Simulation summary

| Formula | Symmetry | System | Method | Remark | Result |
|---|---|---|---|---|---|
| InAl₂As₂Sb | Imm2 | under uniaxial strain of -2% in the [001] direction | r2SCAN | - | cell volume per atom 26.5 Å^3/atom |
| MnCoAs | P4/nmm | - | AM05 | - | maximum spin magnetic moment on a single atom 2.973 Bohr magnetons |
| Ge₂ZrSiN₄ | I4̄ | - | r2SCAN | - | cell volume per atom 14.3 Å^3/atom |
| ordered Hf₀.₂₅Ti₀.₇₅O₂ | Immm | under uniaxial strain of +0.75% in the [010] direction | PET-OMAD-S (machine-learned potential) | - | cell volume per atom 10.9 Å^3/atom |
| RbSbF₆ | R3̄ | - | PBEsol | without LO-TO splitting | maximum zone-center phonon frequency (no LO-TO splitting) 633 cm-1 |
| TiSSe | P3m1 | constrained to the HfSSe lattice | PBE+D3(BJ) | - | c44 8.83 GPa |
| ordered W₀.₅Mo₀.₅Te₂ | P6̄m2 | biaxial ε∥ = -1.5%, (0001) plane | GLLB-SC | - | me* 0.42 mₑ |
| LiCr₂Ga₃O₈ | R3m | - | PBE+U | - | maximum spin magnetic moment on a single atom 2.970 Bohr magnetons |